Al$_3$BAs$_4$ (No. 160), (11$\bar{2}$0) surface, film thickness 9.6 Å
functional: rSCAN
ionization potential (IP): 5.23 eV

B1 BaTe, (110) surface, film thickness 14.7 Å
functional: GGA-PBEsol
ionization potential (IP): 3.98 eV
experimental value: BaTe (cubic, Fm-3m): ionisation energy 4.8 eV (298 K, photoelectric threshold)

InGa$_4$As$_4$Sb (No. 160), (11$\bar{2}$0) surface, film thickness 6.2 Å
functional: PBE+D3(BJ)
ionization potential (IP): 4.74 eV

HfZrO$_4$ (No. 4), (100) surface, film thickness 10.1 Å
functional: AM05
ionization potential (IP): 6.84 eV

CaCl$_2$ (No. 225), (110) surface, film thickness 4.7 Å
functional: HSEsol
ionization potential (IP): 7.56 eV

rutile GeO2 (P42/mnm), (110) surface, 12.5 Å film
functional: HSE06@PBE
ionization potential (IP): 9.29 eV

SnSiGe2 (Fmm2), (010) surface, 14.8 Å film, hydrogen-capped
functional: PBE+D3
ionization potential (IP): 4.42 eV

HgZrS$_3$ (No. 167), (11$\bar{2}$0) surface, film thickness 6.6 Å
functional: GGA-PBEsol
ionization potential (IP): 6.01 eV

antifluorite potassium hexachloroplatinate, (111) face, 5.8 Å thick
functional: GGA-PBE
ionization potential (IP): 6.72 eV

BiSb$_3$Se$_3$Te$_3$, neutral missing selenium atom (next to 2 Bi and 4 Sb) in a sheet, 20-atom simulation cell
functional: r2SCAN+D4
remark: doubtful
ionization potential (IP): 4.43 eV

skippenite (Bi$_2$Se$_2$Te), ultrathin sheet, layer number N = 1
functional: HSE06@PBE
ionization potential (IP): 6.20 eV

o-HfO$_2$ (No. 29), (100) surface, film thickness 10.5 Å
functional: GGA-PBEsol
ionization potential (IP): 7.08 eV

WMoS2Se2 (Cm), sheet, 1 layer
functional: HSE06@PBE
ionization potential (IP): 5.59 eV

r-BN (R3m), sheet, 3 layers
functional: rev-vdW-DF2
remark: doubtful
ionization potential (IP): 5.77 eV

In$_6$Te$_3$SeS$_2$, ultrathin sheet
functional: GGA-PBE
remark: doubtful
ionization potential (IP): 5.59 eV

zinc-blende AlP, (110) surface, film thickness 11.7 Å
functional: PBE0@PBE
ionization potential (IP): 6.55 eV

SnSb$_2$Te$_4$ (No. 166), ultrathin sheet, 2-layer slab
functional: r²SCAN
ionization potential (IP): 4.78 eV

SnSi$_3$C$_4$ (No. 156), (11$\bar{2}$0) surface, film thickness 6.4 Å
functional: GGA-PBEsol
ionization potential (IP): 5.28 eV

TiSn$_3$S$_7$Se, neutral missing tin atom (next to 5 S and 1 Se) in a sheet, 36-atom simulation cell
functional: GGA-PBE
remark: doubtful
ionization potential (IP): 5.87 eV

Ca2SnO4 (Pbam), (010) surface, 14.5 Å film
functional: PW91
ionization potential (IP): 5.14 eV

CuTeBr (No. 70), ultrathin sheet, layer number N = 1
functional: rSCAN
ionization potential (IP): 5.24 eV

SnGe$_3$ (No. 160), (11$\bar{2}$0) surface, H-terminated 6.3 Å slab
functional: r2SCAN+rVV10
ionization potential (IP): 4.73 eV

anti-CdCl2-type Cs2O (R-3m), (11-20) surface, 10.3 Å film
functional: r²SCAN
ionization potential (IP): 2.16 eV

CsI, (001)-oriented film, thickness of about 8 Å, with substitution of the outermost Cs by Rb
functional: HSE03
ionization potential (IP): 6.18 eV